orthorhombic Mg$_{2}$PbSe$_{2}$Te in Immm, +2.25% [001] uniaxial strain by B3PW91 -> calculated band gap 1.42 eV
trigonal CaCl$_{6}$Sn in P312 by DFT-HSE06 -> calculated band gap 3.95 eV
tetragonal Mo$_{4}$W$_{5}$ in I4/mmm, +3% [110] uniaxial strain by DFT-PBEsol -> calculated band gap 0.00 eV
orthorhombic perovskite MgO$_{3}$Ti by RS-DDH -> calculated band gap 3.97 eV; vs measured: MgO3Ti (geikielite, R-3): band gap 3.7 eV
AlSbO4 in Cmcm by sX-LDA -> calculated band gap 3.09 eV
monoclinic IPtSr$_{2}$ in P2$_{1}$/m by DFT-HSE06 -> calculated band gap 0.00 eV
tetragonal Ag$_{3}$Ba$_{2}$Sn$_{4}$Zn in P$\bar{4}$m2, constrained to the Ba$_{2}$MgAg$_{3}$Sn$_{4}$ lattice by optB88-vdW -> calculated band gap 0.00 eV
SnPt2S3Se3 in P3m1, -2.4% biaxial strain in the (0001) plane by evGW0@r2SCAN -> calculated band gap 1.33 eV
cubic In in Pa$\bar{3}$ by DFT-HSE06 -> calculated band gap 0.00 eV; vs measured: In (phase not stated): band gap 0 eV (a metal, no gap)
CuInBr4 in C2/m, -1.2% biaxial strain in the (100) plane by DFT-HSE06 (remark: doubtful: the differences between the cells may be largely numerical noise or rounding) -> calculated band gap 0.99 eV
monoclinic Hg$_{3}$Pb$_{3}$S$_{2}$Se$_{4}$ in Cm by DFT-HSE06 -> calculated band gap 1.01 eV
trigonal C$_{4}$Hf$_{2}$MoSi in P3m1, P3m1 chemical order, 40% hetero-pairs by SOGGA11 -> calculated band gap 0.00 eV
In2Sc3Ga2As7 in I4mm by DFT-HSE06 -> calculated band gap 0.00 eV
tetragonal BGaZr$_{4}$ in P4/mcc by DFT-r2SCAN -> calculated band gap 0.00 eV
monoclinic AgGa$_{3}$La$_{2}$Pd$_{3}$Pt in Cm, under biaxial strain of -3% in the (001) plane by DFT-HSE06 -> calculated band gap 0.00 eV
monoclinic C$_{10}$H$_{9}$NO$_{2}$ in P2$_{1}$, at a pressure of 1 GPa by r2SCAN+D3(BJ) -> calculated band gap 2.93 eV